{"compound": "triclinic NaSb5S8", "space_group": "P-1, triclinic", "method": "r2SCAN+rVV10", "E_form [eV/atom]": -0.45}
{"compound": "NaBiF6", "space_group": "R-3", "method": "r2SCAN+rVV10", "mass density [g cm⁻³]": 4.88, "energy relative to the most stable decomposition products [meV/atom]": -69, "energy of cohesion [eV/atom]": 3.49}
{"compound": "tetragonal ZrBa2N2Cl2", "space_group": "I4/mmm, tetragonal", "method": "r2SCAN, of the electrons alone", "linear birefringence": 0.549, "n": 2.404}
{"compound": "tetragonal CuBa2S2Br2", "space_group": "I4/mmm, tetragonal", "method": "anisotropic Eliashberg theory in PBEsol", "critical temperature within the anisotropic Migdal–Eliashberg formalism [K]": 0.0}
{"compound": "orthorhombic ZnLu2S4", "space_group": "Pnma, orthorhombic", "method": "r2SCAN meta-GGA", "E_form [eV/atom]": -1.93}
{"compound": "cubic RhSrAs", "space_group": "P213, cubic", "method": "r2SCAN meta-GGA", "electrical resistivity of a square nanowire 8 nm wide at room temperature (r2SCAN) [μΩ-cm]": 87.3}
{"compound": "orthorhombic cesium bromodiiodide", "space_group": "Pnma, orthorhombic", "method": "r2SCAN+rVV10", "electron effective mass [m_0]": 2.30}
{"compound": "HgAsO3", "space_group": "P63/mcm", "method": "r2SCAN+rVV10", "magnetic moment per atom [μB/atom]": 0.00}
{"compound": "Na3Ge3AsP2", "space_group": "R3m", "method": "r2SCAN meta-GGA", "electron effective mass [m_0]": 0.28}
{"compound": "Ca3TlAs3", "space_group": "Pnma", "method": "r2SCAN meta-GGA", "mean atomic volume [A^3/atom]": 26.3}
{"compound": "orthorhombic beryllium oxide", "space_group": "Pnnm, orthorhombic", "system": "temperature: 300, bands: hse06, doping: 19", "method": "Boltzmann transport at a constant relaxation time (r2SCAN's bands fitted to HSE06's, with spin-orbit coupling)", "thermoelectric power from the band structure alone for 10¹⁹ electrons/cm³ at room temperature [uV/K]": -231, "conductivity mass of electrons (n = 10¹⁹ cm⁻³, T = 300 K) [m_0]": 0.59, "n-type complexity factor Nv*K* at room temperature and n = 10¹⁹ cm⁻³": 1.0, "n-type PF_max (300 K, τ = 10 fs) [μW/(cm K²)]": 3.1, "(S²σ)_max for electron doping along the highest-PF axis (CRTA, τ = 10 fs, T = 300 K) [μW/(cm K²)]": 3.3, "ratio of the maximum n-type power factor along the best axis to the worst-axis power factor at the same carrier concentration and 300 K": 1.1}
{"compound": "rhombohedral Ga5Sr5Si3H2", "space_group": "R3m, rhombohedral", "method": "r2SCAN with the coupling to phonons", "γ (r2SCAN) [mJ/(mol K²)]": 17.51}
{"compound": "monoclinic Nb6K7SbO21", "space_group": "Cm, monoclinic", "system": "no spin", "method": "r2SCAN meta-GGA", "E_form [eV/atom]": -2.63}
{"compound": "Ca3Al2As4", "space_group": "Pnnm", "method": "r2SCAN+rVV10, averaged at 300 K", "avg. mh* [m_0]": 0.51}
{"compound": "orthorhombic GaAsH2Cl2", "space_group": "Pmmn, orthorhombic", "method": "r2SCAN+D4", "mean atomic volume [A^3/atom]": 21.2}
{"compound": "GdZrH4", "space_group": "P4/mmm", "method": "r2SCAN meta-GGA", "E_form [eV/atom]": -0.68}
{"compound": "pyrochlore Lu2Ge2O7", "space_group": "Fd-3m", "method": "r2SCAN meta-GGA", "ion-clamped dielectric constant (r²SCAN)": 4.10}
{"compound": "AlB2-type zirconium diboride", "method": "DFT (PBEsol)", "thermal pressure coefficient at room temperature (PBEsol) [MPa/K]": 3.56, "absolute value of the mean linear thermal expansion coefficient at room temperature (PBEsol) [10⁻⁶/K]": 4.9}
{"compound": "tetragonal Si2O9P2", "space_group": "I4/m, tetragonal", "method": "r2SCAN, of the electrons alone, at long wavelengths", "n": 1.489, "linear birefringence": 0.076}
{"compound": "rhombohedral TaBa2SbO6", "space_group": "R3, rhombohedral", "method": "HSE06 hybrid DFT", "calculated direct gap Eg^dir [eV]": 4.08, "mass density [g cm⁻³]": 6.80, "energy relative to the most stable decomposition products [meV/atom]": 116}
{"compound": "tetragonal ZnB2S4", "space_group": "I-4, tetragonal", "method": "HSE06 hybrid DFT", "calculated direct gap Eg^dir [eV]": 3.70}
{"compound": "L12 PbPd3", "method": "r2SCAN meta-GGA", "magnetic moment per atom [μB/atom]": 0.00}
{"compound": "trigonal cesium hexabromopalladate(IV)", "space_group": "P-3m1, trigonal", "method": "r2SCAN+rVV10", "mass density [g cm⁻³]": 4.78, "energy relative to the most stable decomposition products [meV/atom]": 49, "energy of cohesion [eV/atom]": 2.80}
{"compound": "monoclinic Cr2GaNaO8", "space_group": "C2/m, monoclinic", "system": "temperature: 300", "method": "Boltzmann equation in PET-OMat, on a structure that the potential relaxed and DFT didn't", "fractional contribution of the wave-like channel to κph at room temperature from the BTE using a machine-learning potential (MLP) [%]": 22, "relative contribution of four-phonon processes to the scattering of heat-carrying modes at room temperature, from the Boltzmann transport equation with a machine-learned potential [%]": 23, "κ-weighted median phonon MFP (MLIP, BTE, 300 K) [nm]": 4.7}
{"compound": "Na5Br4Cl", "space_group": "R-3m", "method": "a fit to the RPA's screening (on r2SCAN's bands)", "range-separation parameter μ [Å⁻¹]": 1.18}
{"compound": "orthorhombic SbAsF6", "space_group": "Fdd2, orthorhombic", "method": "DFT (PBEsol)", "mean atomic volume [A^3/atom]": 16.8}
{"compound": "rhombohedral SnCaS2", "space_group": "R-3m, rhombohedral", "method": "vdW-DF3-opt2", "mean atomic volume [A^3/atom]": 23.9}
{"compound": "monoclinic Li11Ge2Si2", "space_group": "C2/m, monoclinic", "method": "r2SCAN+rVV10", "mean atomic volume [A^3/atom]": 14.8}
{"compound": "rhombohedral calcium titanate", "space_group": "R3c, rhombohedral", "method": "r2SCAN meta-GGA", "electronic part of the relative permittivity (εel)": 5.22, "lowest zone-center optical phonon frequency [cm-1]": 108, "top of the phonon spectrum at Γ with the LO–TO correction applied [cm-1]": 831, "lowest polar phonon frequency [cm-1]": 108, "Δn(0)": 1.12, "lab value": "CaTiO3 (Pnma): electronic permittivity 6 (square of refractive index)"}
{"compound": "orthorhombic lithium borohydride", "method": "evGW0 from r2SCAN", "Eg^dir (evGW₀) [eV]": 10.99}
{"compound": "orthorhombic tellurium dioxide", "space_group": "Pnma, orthorhombic", "method": "r2SCAN, of the electrons alone, at long wavelengths", "linear birefringence": 0.588, "n": 2.290, "lab value": "TeO2 (phase not stated): refractive index 2.26 (single crystal, at 630 nm, anomalous Bragg diffraction geometry); TeO2 (tellurite, Pbca): size of the birefringence 0.35 (single crystal, at 671 nm)"}
{"compound": "orthorhombic CuLuPbS3", "space_group": "Cmcm, orthorhombic", "method": "r2SCAN+rVV10", "remark": "without LO-TO splitting", "highest optical phonon frequency at Γ [cm-1]": 310}